Calculated properties

When the reaction O-H* + Y(MeCp)3 → O-Y(MeCp)2* + MeCpH (Y(MeCp)3 = tris(methylcyclopentadienyl)yttrium) on OH-terminated amorphous HfO2 (6.7 OH nm⁻²) (surface cell area 1.19 nm², p = 10 Pa) is calculated with transition-state theory on rev-vdW-DF2//r2SCAN+rVV10 (remark: this method missed its lab check on sticking probabilities; a lower path may exist; crowded by its periodic images; one patch of a glass that a learned potential made), the Arrhenius Ea of the reaction from the adsorbed state at 250 °C is 0.36 eV and the common logarithm of the forward reaction rate coefficient (per second, from the adsorbed state) at 250 °C is 9.1.